Calculated properties

When MgTi4Zn5 [P4/mmm] is calculated with r2SCAN meta-GGA (remark: metallic, and in good metals electrons carry most of the heat), the B/G ratio is 1.62, the longitudinal sound velocity is 5.66 km/s, the shear sound velocity is 3.29 km/s, the mean sound speed is 3.65 km/s, the Debye temp. is 435 K and the κ_L,min is 1.1 W/m-K. When CaLaTe2 [R-3m] is calculated with r2SCAN+rVV10 (remark: metallic, and in good metals electrons carry most of the heat), the B/G ratio is 1.83, the longitudinal sound velocity is 3.96 km/s, the shear sound velocity is 2.23 km/s, the mean sound speed is 2.48 km/s, the Debye temp. is 231 K and the κ_L,min is 0.46 W/m-K. We ran r2SCAN+rVV10 on Ba2GaGeN [P21/m] and found that its B/G ratio is 1.78, its longitudinal sound velocity is 3.87 km/s, its shear sound velocity is 2.19 km/s, its mean sound speed is 2.44 km/s, its Debye temp. is 243 K and its κ_L,min is 0.52 W/m-K. When CaLaFe2O6 [Pmn21] is calculated with r2SCAN+U, the B/G ratio is 2.25, the longitudinal sound velocity is 7.08 km/s, the shear sound velocity is 3.74 km/s, the mean sound speed is 4.18 km/s, the Debye temp. is 552 K and the κ_L,min is 1.6 W/m-K. We ran r2SCAN meta-GGA on Nb2PtCu [P4/mmm] (remark: metallic, and in good metals electrons carry most of the heat) and found that its B/G ratio is 2.77, its longitudinal sound velocity is 5.10 km/s, its shear sound velocity is 2.52 km/s, its mean sound speed is 2.82 km/s, its Debye temp. is 337 K and its κ_L,min is 0.90 W/m-K. When Ca4RuN4 [P-1] is calculated with r2SCAN meta-GGA, the B/G ratio is 1.95, the longitudinal sound velocity is 6.57 km/s, the shear sound velocity is 3.63 km/s, the mean sound speed is 4.04 km/s, the Debye temp. is 486 K and the κ_L,min is 1.3 W/m-K. We ran r2SCAN meta-GGA on Ca19In8N7 [Fm-3m] (remark: metallic, and in good metals electrons carry most of the heat) and found that its B/G ratio is 1.40, its longitudinal sound velocity is 5.18 km/s, its shear sound velocity is 3.13 km/s, its mean sound speed is 3.46 km/s, its Debye temp. is 361 K and its κ_L,min is 0.78 W/m-K. When Y3Ag2Zn9 [Immm] is calculated with r2SCAN meta-GGA (remark: metallic, and in good metals electrons carry most of the heat), the B/G ratio is 2.10, the longitudinal sound velocity is 4.47 km/s, the shear sound velocity is 2.41 km/s, the mean sound speed is 2.69 km/s, the Debye temp. is 306 K and the κ_L,min is 0.76 W/m-K. When Pd2CuIn4 [R-3m] is calculated with r2SCAN meta-GGA (remark: metallic, and in good metals electrons carry most of the heat), the B/G ratio is 5.96, the longitudinal sound velocity is 3.51 km/s, the shear sound velocity is 1.30 km/s, the mean sound speed is 1.47 km/s, the Debye temp. is 160 K and the κ_L,min is 0.45 W/m-K. When LaRhO3 [Cmcm] is calculated with r2SCAN meta-GGA, the B/G ratio is 2.39, the longitudinal sound velocity is 6.22 km/s, the shear sound velocity is 3.22 km/s, the mean sound speed is 3.61 km/s, the Debye temp. is 465 K and the κ_L,min is 1.3 W/m-K. We ran r2SCAN+rVV10 on Ca4P2Te [I-42d] and found that its B/G ratio is 1.63, its longitudinal sound velocity is 5.19 km/s, its shear sound velocity is 3.01 km/s, its mean sound speed is 3.34 km/s, its Debye temp. is 338 K and its κ_L,min is 0.72 W/m-K. We ran r2SCAN meta-GGA on Mn2FeInN [P4/mmm] (remark: metallic, and in good metals electrons carry most of the heat) and found that its B/G ratio is 1.73, its longitudinal sound velocity is 5.34 km/s, its shear sound velocity is 3.05 km/s, its mean sound speed is 3.39 km/s, its Debye temp. is 429 K and its κ_L,min is 1.2 W/m-K. When Sr2CaPt7Al2 [R-3m] is calculated with r2SCAN meta-GGA (remark: metallic, and in good metals electrons carry most of the heat), the B/G ratio is 2.29, the longitudinal sound velocity is 4.13 km/s, the shear sound velocity is 2.17 km/s, the mean sound speed is 2.43 km/s, the Debye temp. is 271 K and the κ_L,min is 0.66 W/m-K. When CaB2S3O13 [P21/m] is calculated with r2SCAN meta-GGA, the B/G ratio is 1.37, the longitudinal sound velocity is 5.54 km/s, the shear sound velocity is 3.37 km/s, the mean sound speed is 3.72 km/s, the Debye temp. is 493 K and the κ_L,min is 1.4 W/m-K. When SrCo2GeAs [I4mm] is calculated with r2SCAN meta-GGA (remark: metallic, and in good metals electrons carry most of the heat), the B/G ratio is 1.39, the longitudinal sound velocity is 4.54 km/s, the shear sound velocity is 2.75 km/s, the mean sound speed is 3.04 km/s, the Debye temp. is 346 K and the κ_L,min is 0.82 W/m-K. When Tl2PbZrSe4 [C2/c] is calculated with r2SCAN+rVV10, the B/G ratio is 1.85, the longitudinal sound velocity is 3.16 km/s, the shear sound velocity is 1.77 km/s, the mean sound speed is 1.97 km/s, the Debye temp. is 193 K and the κ_L,min is 0.40 W/m-K.